HSE12s run on Na₂RbSbO₄(100) in I4̄2m, 14.9 Å thick finished: electron affinity = 3.2 eV
HSE06 run on CaOBr, Se_Br center in a sheet, 1 out of 8 (remark: doubtful) finished: electron affinity = 6.1 eV